Computed values

Calculations on solid La(C13H23)3 (C13H23 has SMILES C=C(C=C([CH2-])C(C)(C)C)C(C)(C)C) (molecular crystal, space group P-1, 2 formula units per primitive cell) with r2SCAN-D4//rev-vdW-DF2 (remark: the same calculation in rev-vdW-DF2 missed its lab check on differences between like compounds) yield an electronic sublimation energy (no vibrational corrections) of 145.1 kJ/mol, a Δ_subH at 298 K (approximated by static Δ_subE − 2RT) of 140.2 kJ/mol and a D4 dispersion contribution to the static sublimation energy of 111.5 kJ/mol.
With hybrid DFT (HSE06), we obtain for polar orthorhombic (Pca21) ZrO2 with S on 6.25% of the anion sites (stress-free, Zr32O60S4 cell, single domain, axis 1 the long one and 3 along the polarization as counted from fluorite) (remark: not checked against measurements) a second-order elastic constant C44 of 54 GPa, a second-order elastic constant C55 of 82 GPa and a second-order elastic constant C66 of 112 GPa.